In the lab, C (Fd-3m) shows a = 3.567 Å (diamond, 300 K) and a density of 3.51 g/cm³ (diamond, type IIa).
Q: What does PBE give for diamond (carbon)?
A: The lattice constant a is 3.571 Å, the density is 3.505 g/cm³, the mean distance to the nearest neighbour is 1.546 Å, the shortest distance from C to its first shell of neighbours is 1.546 Å and the longest distance from C to its first shell of neighbours is 1.546 Å.